Computed values

BiRb3S3 (space group P213)
functional: r2SCAN+rVV10
number of electrons in occupied 4p states per Rb atom: 6.0
band center ε_4p − E_VBM of occupied Rb states: -10.01 eV
number of electrons in occupied 6s states per Bi atom: 1.8
band center ε_6s − E_VBM of occupied Bi states: -9.88 eV
number of electrons in occupied 6p states per Bi atom: 2.5
number of electrons in occupied 3p states per S atom: 5.0

CSeY3 (space group C2/c)
functional: r²SCAN
net magnetization: 0.018 T
degree of spin polarisation at the Fermi energy: 4 %

Pd2ZnSi2 (space group C2/m)
functional: r²SCAN
Im ε_inter at ħω = 0.5 eV: 13
Im ε_inter at ħω = 0.75 eV: 14
Im ε_inter at ħω = 1 eV: 11
Im ε_inter at ħω = 1.25 eV: 14
Im ε_inter at ħω = 1.5 eV: 17
Im ε_inter at ħω = 2 eV: 23

C24H22CuN4O8 (space group P-1)
functional: r2SCAN+rVV10
V/N: 9.5 Å^3/atom

CuPd2Te2 (space group Ibam)
functional: HSE
computed VBM–CBM gap: 0.00 eV

CsMnTe3U (space group Cmcm)
functional: HSE
computed lowest direct bandgap: 0.83 eV

Am2Ca3O14Sb3 (space group C2/m)
functional: r²SCAN
DOS(EF) (with SOC): 0.20 per eV per atom

AgPt4 (space group Immm)
functional: r²SCAN
mean Bader charge on platinum atoms: -0.07 e
mean Bader charge on silver atoms: 0.28 e

Cu5Rh4 (space group I4/mmm)
functional: r²SCAN
resistivity × MFP, worst axis: 9.04 ×10⁻¹⁶ Ω m²
degree of spin polarization of the current: 12 %

Al4Ir2NiY (space group R-3m)
functional: r²SCAN
ΔHf: -0.81 eV/atom

CoHf6Pt2 (space group Amm2)
functional: r²SCAN
resistivity × MFP, worst axis: 43.5 ×10⁻¹⁶ Ω m²

As2O8ScY (space group I-4m2)
functional: r²SCAN
hull distance: 19 meV per atom
cohesion energy: 5.58 eV/atom
mass density: 4.62 g/cc